Calculated properties

When Co₃IrSc₂ (P6₃/mmc) is calculated with r2SCAN, the first-neighbor distance r(Co–Co) is 2.35 Å, the NN Co–Ir separation is 2.57 Å and the NN Sc–Ir separation is 2.85 Å.
When CaGaIrZn (Cmc2₁) is calculated with r2SCAN, the NN Ir–Ga separation is 2.52 Å, the NN Ir–Zn separation is 2.57 Å and the NN Ca–Ir separation is 2.92 Å.
We ran r2SCAN on LaRu2PdGa4 (R-3m) and found that its NN Pd–Ga separation is 2.55 Å, its NN Ru–Ga separation is 2.55 Å and its NN La–Ga separation is 3.12 Å.
When BaIrTi (P4/nmm) is calculated with r2SCAN, the NN Ti–Ir separation is 2.52 Å and the NN Ba–Ir separation is 3.46 Å.
We ran r2SCAN on Zr2Zn2InAl (P-6m2) and found that its NN Zn–Al separation is 2.56 Å, its NN Zn–In separation is 2.56 Å and its NN Zr–Zn separation is 3.00 Å.
We ran r2SCAN+rVV10 on GdKSe₃Zn (Cmcm) and found that its NN Zn–Se separation is 2.42 Å, its NN Gd–Se separation is 2.88 Å and its NN K–Se separation is 3.31 Å.
We ran r2SCAN on F₆GaLiSn (P312) and found that its NN Ga–F separation is 1.90 Å, its NN Li–F separation is 2.01 Å and its NN Sn–F separation is 2.42 Å.
When CaYCuSi3 (Fmmm) is calculated with r2SCAN, the NN Cu–Si separation is 2.26 Å, the NN Y–Si separation is 3.09 Å and the NN Ca–Si separation is 3.11 Å.